Ir2V (C2/m, No. 12)
functional: r²SCAN+D3(BJ)
energy of formation: -0.5 eV per atom

ordered CrRuFeIn0.5Ga0.5 (P-4m2, No. 115), 1 + 1 superlattice
functional: r²SCAN
remark: doubtful
energy of formation: 0.2 eV per atom

AuCsS2 (P4/mbm, No. 127)
functional: PBEsol
energy of formation: -0.6 eV per atom

ordered Sn0.5Ge0.5S0.25Se0.75 (Pm, No. 6), 4 + 4 superlattice
functional: r²SCAN+rVV10
energy of formation: -0.4 eV per atom

ordered ZnInAsSe0.5S0.5 (Pm, No. 6), 1 + 1 superlattice
functional: r²SCAN
energy of formation: -0.6 eV per atom

MgP2 (I4122, No. 98)
functional: PBEsol
energy of formation: -0.4 eV per atom

Ga4PN2Sb (I-4, No. 82)
functional: r²SCAN
energy of formation: -0.2 eV per atom

Ni2ZrSi2 (I4/mmm, No. 139)
functional: HSE06
remark: doubtful: it includes the strain energy of another functional's geometry
energy of formation: -0.9 eV per atom

Y3PSbAs (Pmmn), 2 + 2 superlattice
functional: LDA
energy of formation: -1.5 eV per atom

RhIrW2 (Pmma, No. 51), 1 + 1 superlattice
functional: r²SCAN
energy of formation: -0.2 eV per atom

Mo3Ta (Fm-3m, No. 225)
functional: SCAN
remark: doubtful: it includes the strain energy of another functional's geometry
energy of formation: -0.1 eV per atom

Nb2Te2S (C2/m, No. 12)
functional: r²SCAN
energy of formation: -0.8 eV per atom

Ga2Mg2S5, isolated sheet
functional: LDA
remark: doubtful: it includes the strain energy of another functional's geometry
energy of formation: -1.1 eV per atom

La2Lu2Si2O (I4/mmm)
functional: PBEsol
energy of formation: -1.4 eV per atom

RuNb5Si2 (P-4m2, No. 115)
functional: HSE06
energy of formation: -0.6 eV per atom

GaMnZrC (P-6m2, No. 187)
functional: PET-OMat-S (machine-learned potential)
energy of formation: -0.4 eV per atom